Calculated properties

We ran MEAM (force field) on intermetallic CoCu3 in Pm-3m and found that its transverse elastic wave velocity in the polycrystal is 2.705 km s⁻¹ and its Debye temperature from elastic constants is 396.0 K.
When AsB12P in R3m is calculated with PET-OMat-S (machine-learned potential), the transverse elastic wave velocity in the polycrystal is 7.274 km s⁻¹ and the Debye temperature from elastic constants is 1143 K.
When BiNaO6SnTi in R3 is calculated with GGA-PBEsol, the transverse elastic wave velocity in the polycrystal is 3.186 km s⁻¹ and the Debye temperature from elastic constants is 459.4 K.
We ran SevenNet-0 (machine-learned potential) on GeHfO8TiZr in P2 and found that its transverse elastic wave velocity in the polycrystal is 2.643 km s⁻¹ and its Debye temperature from elastic constants is 379.3 K.